First-principles data

Compound	System	Functional	Remark	Lowest eigenvalue of the saddle-point elastic dipole tensor relative to the orientation-averaged ground state (positive for lattice expansion) [eV]	ΔP2 (ΔP1 ≤ ΔP2 ≤ ΔP3), principal values of the saddle-point elastic dipole minus the orientation-averaged ground-state dipole, positive = expansive [eV]	Largest principal value of the saddle-point elastic dipole tensor relative to the orientationally averaged ground-state dipole tensor (positive for lattice expansion) [eV]
TiN	V_{Ti}-mediated Mn_{Ti} diffusion, path: the lowest for long-range travel	r2SCAN	a rival form or path lies close; not checked against measurements	2.7	9.8	21.7
ZnO	V_{Zn}-mediated Cd_{Zn} diffusion, path: the lowest for long-range travel, charge -2	HSE06	a rival form or path lies close; not checked against measurements	-3.6	1.2	4.0